Computed values

[r²SCAN with spin–orbit coupling + Boltzmann transport] Sc₃MgRu₂ intermetallic [P4/mmm] (remark: the same calculation in r2SCAN missed its lab check): electrical resistivity due to phonon scattering at 673 K, current along a = 32.9 micro-ohm cm, ρph along the c axis at 673 K = 25.4 micro-ohm cm, average electrical resistivity over crystal directions at 673 K, phonon scattering only = 30.0 micro-ohm cm
[r²SCAN with spin–orbit coupling + Boltzmann transport] strontium nickel germanide (SrNi₂Ge) [P6₃/mmc] (remark: the same calculation in r2SCAN missed its lab check): electrical resistivity due to phonon scattering at 673 K, current along a = 19.7 micro-ohm cm, ρph along the c axis at 673 K = 292 micro-ohm cm, average electrical resistivity over crystal directions at 673 K, phonon scattering only = 28.6 micro-ohm cm
[r²SCAN + Boltzmann transport] Mg2Rh [I4/mmm] (remark: this method missed its lab check): electrical resistivity due to phonon scattering at 673 K, current along a = 16.4 micro-ohm cm, ρph along the c axis at 673 K = 11.5 micro-ohm cm, average electrical resistivity over crystal directions at 673 K, phonon scattering only = 14.3 micro-ohm cm
[PBEsol + Boltzmann transport] LuNi2Ge2 [I4/mmm] (remark: the same calculation in r2SCAN missed its lab check): electrical resistivity due to phonon scattering at 673 K, current along a = 66.4 micro-ohm cm, ρph along the c axis at 673 K = 33.8 micro-ohm cm, average electrical resistivity over crystal directions at 673 K, phonon scattering only = 50.2 micro-ohm cm
[PBEsol + Boltzmann transport] CaPt5 [P6/mmm] (remark: the same calculation in r2SCAN missed its lab check): electrical resistivity due to phonon scattering at 673 K, current along a = 46.7 micro-ohm cm, ρph along the c axis at 673 K = 30.5 micro-ohm cm, average electrical resistivity over crystal directions at 673 K, phonon scattering only = 39.7 micro-ohm cm
[r²SCAN + Boltzmann transport] NiAs-type RhTe (remark: this method missed its lab check): electrical resistivity due to phonon scattering at 673 K, current along a = 63.6 micro-ohm cm, ρph along the c axis at 673 K = 50.2 micro-ohm cm, average electrical resistivity over crystal directions at 673 K, phonon scattering only = 58.4 micro-ohm cm
[RPBE + Boltzmann transport] Mg2Cu [Fddd], with a the shortest axis and c the longest (remark: the same calculation in r2SCAN missed its lab check): electrical resistivity due to phonon scattering at 673 K, current along a = 13.1 micro-ohm cm, phonon-limited electrical resistivity along b at 673 K = 15.4 micro-ohm cm, ρph along the c axis at 673 K = 17.7 micro-ohm cm, average electrical resistivity over crystal directions at 673 K, phonon scattering only = 15.2 micro-ohm cm
[r²SCAN + Boltzmann transport] Ta2Be [I4/mcm] (remark: this method missed its lab check; the mean free path is too short for Boltzmann transport to be reliable): electrical resistivity due to phonon scattering at 673 K, current along a = 89.5 micro-ohm cm, ρph along the c axis at 673 K = 55.5 micro-ohm cm, average electrical resistivity over crystal directions at 673 K, phonon scattering only = 74.3 micro-ohm cm
[r²SCAN with spin–orbit coupling + Boltzmann transport] TaPd₂ intermetallic [Immm] (remark: the same calculation in r2SCAN missed its lab check): electrical resistivity due to phonon scattering at 673 K, current along a = 30.5 micro-ohm cm, phonon-limited electrical resistivity along b at 673 K = 27.8 micro-ohm cm, ρph along the c axis at 673 K = 73.0 micro-ohm cm, average electrical resistivity over crystal directions at 673 K, phonon scattering only = 36.4 micro-ohm cm
[PBEsol + Boltzmann transport] YRu2Si2 [I4/mmm] (remark: the same calculation in r2SCAN missed its lab check): electrical resistivity due to phonon scattering at 673 K, current along a = 45.2 micro-ohm cm, ρph along the c axis at 673 K = 26.0 micro-ohm cm, average electrical resistivity over crystal directions at 673 K, phonon scattering only = 36.2 micro-ohm cm
[r²SCAN with spin–orbit coupling + Boltzmann transport] CuAuSn intermetallic [I4/mmm] (remark: the same calculation in r2SCAN missed its lab check): electrical resistivity due to phonon scattering at 673 K, current along a = 22.9 micro-ohm cm, ρph along the c axis at 673 K = 40.9 micro-ohm cm, average electrical resistivity over crystal directions at 673 K, phonon scattering only = 26.9 micro-ohm cm
[r²SCAN with spin–orbit coupling + Boltzmann transport] CrB-type NbB [Cmcm] (remark: the same calculation in r2SCAN missed its lab check): electrical resistivity due to phonon scattering at 673 K, current along a = 35.0 micro-ohm cm, phonon-limited electrical resistivity along b at 673 K = 24.6 micro-ohm cm, ρph along the c axis at 673 K = 23.2 micro-ohm cm, average electrical resistivity over crystal directions at 673 K, phonon scattering only = 26.7 micro-ohm cm
[RPBE + Boltzmann transport] PdBi intermetallic [P6₃/mmc] (remark: the same calculation in r2SCAN missed its lab check): electrical resistivity due to phonon scattering at 673 K, current along a = 28.6 micro-ohm cm, ρph along the c axis at 673 K = 37.5 micro-ohm cm, average electrical resistivity over crystal directions at 673 K, phonon scattering only = 31.1 micro-ohm cm
[r²SCAN with spin–orbit coupling + Boltzmann transport] yttrium rhodium germanide (Y₂Rh₃Ge) [R3̄m] (remark: the same calculation in r2SCAN missed its lab check): electrical resistivity due to phonon scattering at 673 K, current along a = 95.9 micro-ohm cm, ρph along the c axis at 673 K = 38.9 micro-ohm cm, average electrical resistivity over crystal directions at 673 K, phonon scattering only = 64.5 micro-ohm cm
[r²SCAN + Boltzmann transport] hafnium lead carbide (Hf₂PbC) [P6₃/mmc] (remark: this method missed its lab check): electrical resistivity due to phonon scattering at 673 K, current along a = 29.6 micro-ohm cm, ρph along the c axis at 673 K = 121 micro-ohm cm, average electrical resistivity over crystal directions at 673 K, phonon scattering only = 39.6 micro-ohm cm
[r²SCAN with spin–orbit coupling + Boltzmann transport] Ta3B2 [P4/mbm] (remark: the same calculation in r2SCAN missed its lab check): electrical resistivity due to phonon scattering at 673 K, current along a = 30.5 micro-ohm cm, ρph along the c axis at 673 K = 17.5 micro-ohm cm, average electrical resistivity over crystal directions at 673 K, phonon scattering only = 24.5 micro-ohm cm